First-principles data

| Formula | Symmetry | Theory | Result |
|---|---|---|---|
| Pd9PtSb2 | P4/mmm | r²SCAN | first-neighbor distance r(Pd–Sb) 2.75 Å; first-neighbor distance r(Pd–Pd) 2.80 Å; first-neighbor distance r(Pd–Pt) 2.80 Å |
| TiCrFeGa | No. 216 | r²SCAN | first-neighbor distance r(Cr–Ga) 2.58 Å; first-neighbor distance r(Fe–Ga) 2.58 Å; first-neighbor distance r(Ti–Cr) 2.58 Å |